DFT results

AlB2N3 (I-4m2), -0.5% biaxial strain in the (001) plane | SOGGA | volume 7.2 Å³ per atom
TiAuGa (F-43m), -2.4% biaxial strain in the (001) plane | GGA-PBEsol | volume 17.9 Å³ per atom
Ga5P4Sb (Imm2) | GGA-PBEsol | volume 21.5 Å³ per atom
BaIr2B2 (Fddd) | HSE12s | volume 15.8 Å³ per atom
ZrRuNiGa (F-43m) | optB88-vdW | volume 15.1 Å³ per atom
Li2Ge4Sb5As (Cm) | r²SCAN | volume 28.2 Å³ per atom
TiWCu (P4/nmm), +1.2% biaxial strain in the (110) plane | GGA-PBEsol | volume 14.5 Å³ per atom
YScAu2Ge2 (P3m1) | BEEF-vdW | volume 20.4 Å³ per atom
InAlP2 (I-42d), +3% biaxial strain in the (001) plane | PET-OMat-S (machine-learned potential) | volume 24.0 Å³ per atom
Pb4SeTe3 (P4/mmm), -3% biaxial strain in the (110) plane | GFN1-xTB (tight binding) | volume 27.4 Å³ per atom
KGeO6I (P312) | r²SCAN | volume 14.7 Å³ per atom
SrCaMgAsP (Cmc2_1) | HSE | volume 25.6 Å³ per atom
CaSc2Rh3 (P4/mmm) | vdW-DF | volume 18.6 Å³ per atom
MgSiSe3 (R-3) | SevenNet-0 (machine-learned potential) | volume 21.8 Å³ per atom
rock-salt InSe (Fm-3m), +1.5% biaxial strain in the (001) plane | PET-OMAD-S (machine-learned potential) | volume 25.0 Å³ per atom
CaZn3Al (I4mm), at 2 GPa | MACE-MPA-0 (machine-learned potential) | volume 18.9 Å³ per atom